Computed values

- W2S3Se, sheet: r2SCAN meta-GGA average in-plane Young's modulus of the sheet 141.6 N/m
- GaSe, sheet: r²SCAN+D3(BJ) average in-plane Young's modulus of the sheet 79.06 N/m
- GeSc2Se2Te2, sheet: PET-OMAD-S (machine-learned potential) average in-plane Young's modulus of the sheet 94.25 N/m
- AsSbSeTe2, sheet: PET-OMat-S (machine-learned potential) average in-plane Young's modulus of the sheet 40.02 N/m
- MoSSe, sheet: DFT (PBEsol) average in-plane Young's modulus of the sheet 123.3 N/m
- ZrSSe, sheet: r2SCAN meta-GGA average in-plane Young's modulus of the sheet 74.07 N/m
- ZrSeTe, sheet: PET-OMat-S (machine-learned potential) average in-plane Young's modulus of the sheet 29.69 N/m
- ordered CdS0.5Se0.5, sheet: DFT (PBEsol) average in-plane Young's modulus of the sheet 64.57 N/m
- TiSeTe, sheet: DFT (PBEsol) average in-plane Young's modulus of the sheet 20.37 N/m
- ordered GaSe0.5S0.5, sheet: PET-OMat-S+D3(BJ) (machine-learned potential) average in-plane Young's modulus of the sheet 72.20 N/m
- In2Te3, sheet: PET-OMat-S (machine-learned potential) average in-plane Young's modulus of the sheet 51.95 N/m
- AsNbSe4, sheet: SevenNet-0 (machine-learned potential) (remark: doubtful) average in-plane Young's modulus of the sheet 19.54 N/m
- Bi2Te3, sheet: DFT (PBE) average in-plane Young's modulus of the sheet 49.83 N/m
- PtSe2, sheet: DFT (PBE) average in-plane Young's modulus of the sheet 66.87 N/m
- GeSb2Te4, sheet: PET-OMAD-S (machine-learned potential) average in-plane Young's modulus of the sheet 55.40 N/m
- WTe2, sheet: DFT (PBE) average in-plane Young's modulus of the sheet 86.98 N/m